amorphous As2Se3, reaction As-Se + HF → As-F + H-Se of one molecule with one As-Se bond, at one 2.4 Å bond picked as typical, with the attacked As bonded to 3 Se, and the leaving Se to 2 As at an angle of 100° to the bond by PBE0-D3(BJ) on r²SCAN+rVV10 geometries (remark: a learned potential made the glass) => computed electronic gap of the cell at k = 0 before the gas molecule enters 2.62 eV, computed supercell band gap at Γ with the unreacted molecule nearby 2.60 eV, computed supercell band gap at Γ in the product state 2.59 eV
p-OSG (SiCOH) with 2 CH3 per 3 Si (cell composition Si₂₇C₁₈O₄₅H₅₄), reaction Si-O + H2S → Si-SH + H-O of one molecule with one Si-O bond, at one 1.61 Å bond picked as typical, with the attacked Si bonded to 4 O, and the leaving O to 2 Si at an angle of 149° to the bond by PBE0-D3(BJ) on r²SCAN+rVV10 geometries (remark: the glass is a bond-switching model) => computed electronic gap of the cell at k = 0 before the gas molecule enters 7.77 eV, computed supercell band gap at Γ with the unreacted molecule nearby 6.31 eV, computed E_g (Γ point, TS) 6.26 eV, computed supercell band gap at Γ in the product state 6.67 eV